Computed values

Task: estimate the HSE06 on r²SCAN geometries result for an O atom (bonded to 1 Ga and 3 Zn; to 1 Ga and 2 Zn without the defect; 2.62 Å from the defect) at an O vacancy holding one H (charge -1; as H on metal; the missing O was bonded to 2 Ga and 1 Zn; nearest metals In at 2.0 Å, In at 2.1 Å, In at 2.4 Å, Ga at 2.8 Å and Ga at 3.5 Å) in InGaZnO₄ in the amorphous phase (remark: such values missed their lab check; a learned potential made the glass; it may ionize in a larger cell; metals trap two of the electrons, and in HSE06 such forms are almost never as stable as charge +1; the sign means little, as η is near 1).
Answer: ¹⁷O QCC (C_Q) -2.52 MHz

Q: What does ωB97X-D3(BJ) give for gaseous MgH(OiPr)⁻ (doublet, anion of: hydrido(isopropoxo)magnesium)?
A: The Mg–H distance (center to ligand) is 1.777 angstrom, the internuclear separation R(Mg–O) is 1.870 angstrom and the ∠H–Mg–O is 121 degrees.

Task: estimate the harmonic transition-state theory on optB88-vdW//rev-vdW-DF2 result for the reaction Al(CH3)2(Cp)* → Al(CH3)(Cp)* + CH3* on Al-terminated Al3Ta(110) (remark: the same calculation in rev-vdW-DF2 missed its lab check on barriers; only an estimate, as no saddle converged).
Answer: log10 of the forward rate coefficient in s⁻¹ at 200 °C 6.1, log10 of the forward rate coefficient in s⁻¹ at 300 °C 7.3, log10 of the forward rate coefficient in s⁻¹ at 400 °C 8.2, log10 of the reverse rate constant in s⁻¹ at 300 °C, per site at unit coverages 7.6 and log₁₀ of the surface reaction probability per collision from the gas phase at 300 °C -0.1

Task: estimate the transition-state theory on optB88-vdW//r²SCAN+rVV10 result for the reaction Ru(tmm)(CO)3 → Ru(tmm)(CO)2* + CO (Ru(tmm)(CO)3 = tricarbonyl(trimethylenemethane)ruthenium) at a full inhibitor layer of CF3COOH (bound by CF3COOH + OH* → C2O2F3* + H2O; 3.4 per nm²) on amorphous SiO₂ surface with an OH density of 4.1 nm⁻² (cell footprint 1.45 nm², gas pressure set to 10 Pa) (remark: not checked against measurements; an unconfirmed saddle; one patch of a glass that a learned potential made; the slab has a lower form; with estimated vibrations).
Answer: log10 of the forward rate constant from the adsorbed state (s⁻¹) at 250 °C -8.2